Calculated properties

## Cd5HgSe4Te2 (space group P3m1)
Stillinger-Weber (force field) results
shear modulus (VRH average): 23.95 GPa
Hill Young's modulus E_H: 61.68 GPa
elastic tensor component C11: 80.85 GPa
elastic tensor component C12: 33.12 GPa
elastic tensor component C13: 30.21 GPa
elastic tensor component C33: 87.35 GPa